Simulation summary

r2SCAN+U+rVV10 run on NiMg2Cl6 (#12) finished: net moment μ_net of the free-standing layer = 2 μB per formula unit, layer height h from lowest to highest nucleus = 2.77 angstrom, layer strain upon isolation from the bulk = 0.0 %, interlayer spacing in the crystal = 5.82 angstrom, shortest interlayer contact = 3.69 angstrom
r2SCAN+rVV10 run on NbZr3S8 (#166) finished: net moment μ_net of the free-standing layer = 0.99 μB per formula unit, layer height h from lowest to highest nucleus = 2.95 angstrom, layer strain upon isolation from the bulk = 0.0 %, interlayer spacing in the crystal = 5.97 angstrom, shortest interlayer contact = 3.65 angstrom
r2SCAN+rVV10 run on RhLaSr (#166) finished: net moment μ_net of the free-standing layer = 0.26 μB per formula unit, layer height h from lowest to highest nucleus = 3.11 angstrom, layer strain upon isolation from the bulk = 1.0 %, interlayer spacing in the crystal = 6.87 angstrom, shortest interlayer contact = 4.31 angstrom
r2SCAN+U+rVV10 run on YCrBr6 (C2) finished: net moment μ_net of the free-standing layer = 3 μB per formula unit, layer height h from lowest to highest nucleus = 3.01 angstrom, interlayer spacing in the crystal = 6.23 angstrom, shortest interlayer contact = 3.78 angstrom
r2SCAN+U+rVV10 run on CaMn3Br8 (R-3m) finished: net moment μ_net of the free-standing layer = 15 μB per formula unit, layer height h from lowest to highest nucleus = 3.09 angstrom, layer strain upon isolation from the bulk = 0.0 %, interlayer spacing in the crystal = 6.28 angstrom, shortest interlayer contact = 3.86 angstrom
r2SCAN+U+rVV10 run on Mg2NiBr6 (C2/m) finished: net moment μ_net of the free-standing layer = 2 μB per formula unit, layer height h from lowest to highest nucleus = 3.04 angstrom, layer strain upon isolation from the bulk = 0.0 %, interlayer spacing in the crystal = 6.24 angstrom, shortest interlayer contact = 3.89 angstrom
r2SCAN+rVV10 run on MnGeSe3 (P21/m) finished: net moment μ_net of the free-standing layer = 3.3 μB per formula unit, layer height h from lowest to highest nucleus = 6.20 angstrom, interlayer spacing in the crystal = 9.21 angstrom, shortest interlayer contact = 3.74 angstrom
r2SCAN+U+rVV10 run on MnP5O15 (P21/m) finished: net moment μ_net of the free-standing layer = 4 μB per formula unit, layer height h from lowest to highest nucleus = 11.13 angstrom, interlayer spacing in the crystal = 8.53 angstrom, shortest interlayer contact = 2.84 angstrom